Formula & System & Theory & Remark & Quadrupole coupling C_Q of ¹¹⁵In [MHz] & Field-gradient asymmetry η \\
\hline
amorphous InGaZnO₄ quenched at 3 K/ps & In atom (with a share of the trapped electrons; neighbours O at 2.12, 2.19, 2.20, 2.28 and 2.28 Å; nearest metal In at 2.96 Å; 2.07 Å from the defect) at an O vacancy holding one H (charge -1; as H on metal; the missing O was bonded to 3 In; nearest metals In at 1.6 Å, In at 2.1 Å, In at 2.2 Å, Ga at 2.9 Å and Ga at 3.5 Å) & LAK on r²SCAN geometries & such values missed their lab check, which had only other elements; a learned potential made the glass; metals trap two of the electrons, and in HSE06 such forms are almost never as stable as charge +1 & 139 & 0.19 \\